ilmenite-type ZnSiO3 in R-3, Ge substituting for Si, 25% Ge by DSH => theoretical largest energy gap near the Fermi level 7.107 eV, theoretical energy separation between the highest filled and lowest empty states 7.107 eV
tetragonal YAuBi2 in P4/mmm, No. 123, bismuth-site tin (Sn_Bi), 1 in 16 by DFT-r2SCAN => electronic density of states near the Fermi level (within about 0.4 eV) 0.450 states/eV per atom
orthorhombic Mg5La6Ag(100) surface in Cmmm, No. 65, 8.2 Å film by r2SCAN+SOC => workfunction 3.21 eV
tetragonal NaAlSe2(110) surface in I-42d, No. 122, 7.0 Å film by revTPSS (remark: doubtful: it includes the strain energy of another functional's geometry) => surface energy 0.42 J m⁻²